First-principles data

adsorbed H$_2$ on Ir(111) with preadsorbed F at 7.8 atoms/nm², 1.03 nm² cell by r2SCAN+rVV10//rev-vdW-DF2 (remark: the same calculation in rev-vdW-DF2 missed its lab check on clean surfaces; an adsorbed state may be short-lived) → adsorption energy ΔE$_{ads}$ (exothermic negative) -0.96 eV
acetylacetone (enol) adsorbed on Ru(0001), with a full layer of H in fcc hollows, coverage 0.99 per nm², intact by rev-vdW-DF2 (remark: not checked against measurements) → adsorbate binding energy E$_b$ (more negative = stronger binding) -0.55 eV
WO2F adsorbed on Si-terminated tetragonal WSi2(112) by rev-vdW-DF2 (remark: this method missed its lab check) → adsorption energy ΔE$_{ads}$ (exothermic negative) -4.62 eV, ΔE$_f$ [W(s), HF(g), H$_2$O(g), H$_2$(g) reference] -2.84 eV
RuCp2 adsorbed on 4H-SiC(0001), with one H on each top Si atom, coverage 1.02 per nm², intact by ωB97M-V//r2SCAN+rVV10 (remark: not checked against measurements) → adsorbate binding energy E$_b$ (more negative = stronger binding) -0.48 eV
H$_2$O adsorbed on Si(100)-(2×1) with one NH$_2$ and one H per dimer, all NH$_2$ on the same side of the row, coverage 0.85 per nm², intact by CCSD(T)-corrected RPA+rSE//r2SCAN+rVV10 (remark: not checked against measurements) → adsorbate binding energy E$_b$ (more negative = stronger binding) -0.49 eV
GaEt3 adsorbed on dried amorphous SiO2, with strained, exposed Si and 1.4 free OH per nm², coverage 0.69 per nm², intact by ωB97M-V//r2SCAN+rVV10 (remark: the same calculation in r2SCAN+rVV10 missed its lab check; one small patch, and a learned potential made the glass; the surface is metastable, as it has a lower form; at best metastable, as a reacted form is lower in r2SCAN+rVV10) → adsorbate binding energy E$_b$ (more negative = stronger binding) -0.95 eV
Hf(OEt)4 adsorbed on bare Cu2O(111), coverage 0.81 per nm², intact by RPBE-D3//r2SCAN+rVV10 (remark: not checked against measurements; counts from the monomer, though the vapour can be largely dimers) → adsorbate binding energy E$_b$ (more negative = stronger binding) -3.50 eV
adsorbed CO on Si-terminated CoSi$_2$(111) carrying 8.1 pre-adsorbed O per nm², 1.12 nm² cell by RPBE//rev-vdW-DF2 (remark: the same calculation in rev-vdW-DF2 missed its lab check on clean surfaces; the surface itself rearranges; the layer rearranges into a lower form than its reference; the layer has a lower arrangement that the search missed; the search may have missed a lower arrangement of the layer; may include a further rebuilding of the surface) → adsorption energy ΔE$_{ads}$ (exothermic negative) -0.83 eV, change in adsorption energy relative to the clean surface (positive = weaker binding) 0.33 eV
WO$_2$Br$_2$ on the (110) surface of tungsten by optB88-vdW//rev-vdW-DF2 (remark: the same calculation in rev-vdW-DF2 missed its lab check; a bond is so stretched that an adsorbate may be little more than its pieces) → adsorption energy ΔE$_{ads}$ (exothermic negative) -4.68 eV, ΔE$_f$ [W(s), HBr(g), H$_2$O(g), H$_2$(g) reference] -5.91 eV
AlH(N(CH3)2)2 adsorbed on Al-terminated Al3Ta(110) by rev-vdW-DF2 (remark: this method missed its lab check) → adsorption energy ΔE$_{ads}$ (exothermic negative) -3.03 eV, ΔE$_f$ [Al(s), CH$_4$(g), NH$_3$(g), H$_2$(g) reference] 0.62 eV
Br$_2$ on amorphous Al$_2$O$_3$ with 7.2 OH/nm², coverage 0.90 per nm², intact by rev-vdW-DF2//r2SCAN+rVV10 (remark: not checked against measurements; one small patch, and a learned potential made the glass; the surface is metastable, as it has a lower form; a bond of the surface opens) → adsorbate binding energy E$_b$ (more negative = stronger binding) -0.90 eV
WF$_6$ adsorbed on the bare (111) facet of Pd, coverage 0.95 per nm², intact by r2SCAN+rVV10 (remark: this method missed its lab check) → adsorbate binding energy E$_b$ (more negative = stronger binding) -0.56 eV
Ni/Si-terminated NiSi(111) with adsorbed SiH$_2$Cl$_2$ by r2SCAN+rVV10//rev-vdW-DF2 (remark: the same calculation in rev-vdW-DF2 missed its lab check) → adsorption energy ΔE$_{ads}$ (exothermic negative) -0.42 eV, energy of formation from HCl(g), SiH$_4$(g) and H$_2$(g) -2.08 eV
CH$_3$I on Si-terminated TiSi(210) (b < c < a setting) by RPBE//rev-vdW-DF2 (remark: the same calculation in rev-vdW-DF2 missed its lab check) → adsorption energy ΔE$_{ads}$ (exothermic negative) -0.32 eV, energy of formation from CH$_4$(g), HI(g) and H$_2$(g) 0.41 eV
InMe3 adsorbed on Si0.5Ge0.5(100)-(2×1), with one Cl on each dimer atom, coverage 0.82 per nm², intact by r2SCAN+rVV10 (remark: not checked against measurements; partly dissociated, with a bond stretched by over 18%; one random arrangement of the alloy; at best metastable, as a reacted form is lower in r2SCAN+rVV10; a bond of the surface opens) → adsorbate binding energy E$_b$ (more negative = stronger binding) -0.56 eV
CH$_4$ adsorbed on the clean MgO(100) surface, coverage 0.71 per nm², intact by ωB97M-V//r2SCAN+rVV10 → adsorbate binding energy E$_b$ (more negative = stronger binding) -0.18 eV
MoO2Cl2 adsorbed on bare monoclinic WO3(001), coverage 0.92 per nm², intact by RPBE-D3//r2SCAN+rVV10 (remark: not checked against measurements) → adsorbate binding energy E$_b$ (more negative = stronger binding) -0.56 eV
cyclo-[C(CH$_2$CH$_3$)(SiH$_3$)CHCHCHCH] on Si-terminated NiSi$_2$(111) by r2SCAN+rVV10//rev-vdW-DF2 (remark: the same calculation in rev-vdW-DF2 missed its lab check) → adsorption energy ΔE$_{ads}$ (exothermic negative) -0.97 eV, energy of formation from CH$_4$(g), SiH$_4$(g) and H$_2$(g) 7.19 eV
butanal adsorbed on bare Co(0001), coverage 1.19 per nm², intact by r2SCAN+rVV10 (remark: this method missed its lab check) → adsorbate binding energy E$_b$ (more negative = stronger binding) -1.35 eV
adsorbed PF$_3$ on Rh(111) with preadsorbed N at 6.0 atoms/nm², 1.01 nm² cell by optB88-vdW//rev-vdW-DF2 (remark: the same calculation in rev-vdW-DF2 missed its lab check on clean surfaces; the layer rearranges into a lower form than its reference) → adsorption energy ΔE$_{ads}$ (exothermic negative) -1.71 eV, change in adsorption energy relative to the clean surface (positive = weaker binding) 0.10 eV
pyridine adsorbed on hydroxylated monoclinic ZrO2(-111), with 4.5 bridging OH per nm², coverage 0.75 per nm², intact by ωB97M-V//r2SCAN+rVV10 (remark: not checked against measurements) → adsorbate binding energy E$_b$ (more negative = stronger binding) -1.26 eV
SiBrI$_3$(ads) on Mo$_3$Si(110) with Si termination by r2SCAN+rVV10//rev-vdW-DF2 (remark: the same calculation in rev-vdW-DF2 missed its lab check) → adsorption energy ΔE$_{ads}$ (exothermic negative) -2.40 eV, E$_f$ (vs. HBr(g), SiH$_4$(g), HI(g), H$_2$(g)) -5.24 eV
SiPh(OMe)3 adsorbed on hydroxylated anatase TiO2(001), with 4.7 terminal OH per nm², coverage 0.39 per nm², intact by ωB97M-V//r2SCAN+rVV10 (remark: not checked against measurements; the real surface's reconstruction is left out) → adsorbate binding energy E$_b$ (more negative = stronger binding) -1.65 eV
Al/Co-terminated CoAl(110) with adsorbed CO$_2$ by RPBE//rev-vdW-DF2 (remark: the same calculation in rev-vdW-DF2 missed its lab check) → adsorption energy ΔE$_{ads}$ (exothermic negative) 0.01 eV, energy of formation from H$_2$O(g), CH$_4$(g) and H$_2$(g) 2.03 eV
benzotriazole adsorbed on Mo(110), with half a layer of O in threefold hollows (2×1), coverage 0.89 per nm², intact by vdW-DF2 (remark: not checked against measurements) → adsorbate binding energy E$_b$ (more negative = stronger binding) -1.39 eV
CH$_3$ surface species on C54-TiSi$_2$(131) with Si and Ti in the outermost layer (axis lengths a < b < c) by optB88-vdW//rev-vdW-DF2 (remark: the same calculation in rev-vdW-DF2 missed its lab check) → adsorption energy ΔE$_{ads}$ (exothermic negative) -2.30 eV, formation energy relative to CH$_4$(g) and H$_2$(g) 0.11 eV
H$_2$O$_2$/β-Si$_3$N$_4$(0001) with 6.0 NH$_2$ and 6.0 NH per nm², coverage 0.67 per nm², intact by HSE06-D3//r2SCAN+rVV10 (remark: not checked against measurements) → adsorbate binding energy E$_b$ (more negative = stronger binding) -0.63 eV
NO adsorbed on Pt(111) by r2SCAN+rVV10//rev-vdW-DF2 (remark: the same calculation in rev-vdW-DF2 missed its lab check) → adsorption energy ΔE$_{ads}$ (exothermic negative) -2.18 eV, energy of formation from NH$_3$(g), H$_2$O(g) and H$_2$(g) 2.28 eV
EtSH adsorbed on amorphous InGaZnO4 with 6.9 OH per nm², coverage 0.86 per nm², intact by rev-vdW-DF2//r2SCAN+rVV10 (remark: not checked against measurements; one small patch, and a learned potential made the glass; the surface is metastable, as it has a lower form) → adsorbate binding energy E$_b$ (more negative = stronger binding) -0.66 eV
propane adsorbed on bare Cu(111), coverage 1.14 per nm², intact by r2SCAN+rVV10 (remark: this method missed its lab check) → adsorbate binding energy E$_b$ (more negative = stronger binding) -0.40 eV
NH$_2$ on a distorted clean cubic TaN(100) surface, coverage 0.65 per nm², intact by RPA@PBEsol//r2SCAN+rVV10 (remark: not checked against measurements; the thin slab distorts; the surface is metastable, as it has a lower form) → adsorbate binding energy E$_b$ (more negative = stronger binding) -3.52 eV
SiH$_2$Cl$_2$(ads) on Mo$_5$Si$_3$(110) with Si termination by r2SCAN+rVV10//rev-vdW-DF2 (remark: the same calculation in rev-vdW-DF2 missed its lab check) → adsorption energy ΔE$_{ads}$ (exothermic negative) -1.50 eV, energy of formation from HCl(g), SiH$_4$(g) and H$_2$(g) -3.16 eV